DFT results

Q: What does r2SCAN molecular dynamics give for one impact of a neutral 5 eV H atom on bare Si0.5Ge0.5(100), with buckled dimers (p(2×2)) (incident along the normal, on a line that passes 0.80 Å from Ge at the top and 1.81 Å from Ge 1.5 Å below the top, slab at 0 K, depths below the host's highest atom, negative above it) (remark: one trajectory, not a mean)?
A: The depth z of the projectile 10.4 fs into the simulation is -0.54 Å, the depth z of the projectile 12.3 fs into the simulation is -0.53 Å, the depth z of the projectile 18.4 fs into the simulation is -0.45 Å, the depth z of the projectile 23.8 fs into the simulation is -0.31 Å, the depth z of the projectile 31.4 fs into the simulation is -1.05 Å and the depth z of the projectile 37.5 fs into the simulation is -1.84 Å.

Task: estimate the r2SCAN molecular dynamics result for one impact of a neutral 25 eV Cl atom on fluorinated monoclinic HfO2(-111), with 18.3 F per nm² (incident along the normal, on a line that passes 1.14 Å from F 1.0 Å above the top and 1.30 Å from Hf 0.5 Å below the top, slab at 0 K, depths below the host's highest atom, negative above it) (remark: one trajectory, not a mean).
Answer: depth z of the projectile 0.8 fs into the simulation -3.99 Å, depth z of the projectile 6.2 fs into the simulation -3.36 Å, depth z of the projectile 11.6 fs into the simulation -2.73 Å, depth z of the projectile 17.1 fs into the simulation -2.10 Å, depth z of the projectile 23.3 fs into the simulation -1.49 Å and depth z of the projectile 30.4 fs into the simulation -0.90 Å

Q: What does r2SCAN molecular dynamics give for one impact of a neutral 25 eV Ar atom on H-terminated Si(111) with 5.2 H per nm² replaced by Cl (incident along the normal, on a line that passes 1.16 Å from Cl 2.0 Å above the top and 1.16 Å from Si 0.1 Å below the top, slab at 0 K, depths below the host's highest atom, negative above it) (remark: one trajectory, not a mean)?
A: The depth z of the projectile 1.2 fs into the simulation is -5.49 Å, the depth z of the projectile 7.1 fs into the simulation is -4.84 Å, the depth z of the projectile 13 fs into the simulation is -4.20 Å, the depth z of the projectile 19 fs into the simulation is -3.57 Å, the depth z of the projectile 24.1 fs into the simulation is -3.11 Å and the depth z of the projectile 26.8 fs into the simulation is -2.90 Å.

Task: estimate the r2SCAN molecular dynamics result for one impact of a neutral 25 eV H atom on amorphous SiO₂ covered with Si-CH₃ at 4.1 per 100 Å² (incident along the normal, aimed at a point 0.1 Å from the highest Si atom, on a line that passes 1.28 Å from H 1.7 Å above the top and 1.40 Å from C 0.8 Å above the top, slab at 0 K, depths below the host's highest atom, negative above it) (remark: the pseudopotentials make the closest collision's repulsion too low; one trajectory, not a mean; a learned potential made the glass).
Answer: depth z of the projectile 0.1 fs into the simulation -4.23 Å, depth z of the projectile 1 fs into the simulation -3.60 Å, depth z of the projectile 2 fs into the simulation -2.98 Å, depth z of the projectile 2.9 fs into the simulation -2.35 Å, depth z of the projectile 3.8 fs into the simulation -1.72 Å and depth z of the projectile 4.7 fs into the simulation -1.09 Å

Task: estimate the r2SCAN molecular dynamics result for one impact of a neutral 25 eV He atom on bare W(100) surface (incident along the normal, on a line that passes 0.93 Å from W at the top and 1.44 Å from W 1.5 Å below the top, slab at 0 K, depths below the host's highest atom, negative above it) (remark: one trajectory, not a mean).
Answer: depth z of the projectile 0.4 fs into the simulation -3.37 Å, depth z of the projectile 2.2 fs into the simulation -2.72 Å, depth z of the projectile 4.1 fs into the simulation -2.07 Å, depth z of the projectile 6 fs into the simulation -1.42 Å, depth z of the projectile 8 fs into the simulation -0.78 Å and depth z of the projectile 10.4 fs into the simulation -0.25 Å

Q: What does r2SCAN molecular dynamics give for one impact of a neutral 25 eV F atom on bare Cu(111) (incident along the normal, on a line that passes 0.71 Å from Cu at the top and 1.90 Å from Cu at the top, slab at 0 K, depths below the host's highest atom, negative above it) (remark: one trajectory, not a mean)?
A: The depth z of the projectile 23.3 fs into the simulation is -0.53 Å, the depth z of the projectile 29.8 fs into the simulation is -0.78 Å, the depth z of the projectile 41.6 fs into the simulation is -1.54 Å, the depth z of the projectile 53.7 fs into the simulation is -2.32 Å, the depth z of the projectile 66.5 fs into the simulation is -3.00 Å and the depth z of the projectile 80 fs into the simulation is -3.60 Å.

Task: estimate the r2SCAN molecular dynamics result for one impact of a neutral 25 eV Ar atom on initially bare TiN(100), after adding 8.4 Cl per nm² (incident along the normal, on a line that passes 1.36 Å from Cl 2.2 Å above the top and 1.01 Å from N 0.3 Å below the top, slab at 0 K, depths below the host's highest atom, negative above it) (remark: one trajectory, not a mean).
Answer: depth z of the projectile 41 fs into the simulation -1.83 Å, depth z of the projectile 50.6 fs into the simulation -1.23 Å, depth z of the projectile 56.1 fs into the simulation -1.00 Å, depth z of the projectile 67.5 fs into the simulation -0.92 Å, depth z of the projectile 114.2 fs into the simulation -2.07 Å and depth z of the projectile 153.5 fs into the simulation -3.38 Å

Q: What does r2SCAN molecular dynamics give for one impact of a neutral 50 eV Ar atom on free monolayer of h-BN (incident at 75° from the normal, on a line that passes 1.75 Å from N at the top and 1.78 Å from B at the top, slab at 0 K, depths below the host's highest atom, negative above it) (remark: one trajectory, not a mean)?
A: The depth z of the projectile 26 fs into the simulation is -2.41 Å, the depth z of the projectile 30.2 fs into the simulation is -2.26 Å, the depth z of the projectile 40.4 fs into the simulation is -1.99 Å, the depth z of the projectile 47.3 fs into the simulation is -1.92 Å, the depth z of the projectile 69.3 fs into the simulation is -2.21 Å and the depth z of the projectile 87 fs into the simulation is -2.78 Å.

Task: estimate the r2SCAN molecular dynamics result for one impact of a neutral 35 eV Ar atom on monolayer of WSe2 (incident along the normal, on a line that passes 0.51 Å from Se at the top and 1.48 Å from W 1.7 Å below the top, slab at 0 K, depths below the host's highest atom, negative above it) (remark: one trajectory, not a mean).
Answer: depth z of the projectile 45.1 fs into the simulation -1.43 Å, depth z of the projectile 55.9 fs into the simulation -1.90 Å, depth z of the projectile 66.1 fs into the simulation -2.46 Å, depth z of the projectile 75.8 fs into the simulation -3.03 Å and depth z of the projectile 85.5 fs into the simulation -3.60 Å

Task: estimate the r2SCAN molecular dynamics result for one impact of a neutral 15 eV Ar atom on reconstructed amorphous Al₂O₃ with F (incident along the normal, aimed at a point 0.1 Å from the highest atom, which is F, on a line that passes 0.07 Å from F 1.3 Å above the top and 0.98 Å from Al at the top, slab at 0 K, depths below the host's highest atom, negative above it) (remark: one trajectory, not a mean; a learned potential made the glass).
Answer: depth z of the projectile 105.2 fs into the simulation -1.34 Å, depth z of the projectile 147.1 fs into the simulation -0.90 Å, depth z of the projectile 188.8 fs into the simulation -0.76 Å, depth z of the projectile 229.9 fs into the simulation -0.95 Å, depth z of the projectile 313.9 fs into the simulation -1.66 Å and depth z of the projectile 355.9 fs into the simulation -2.04 Å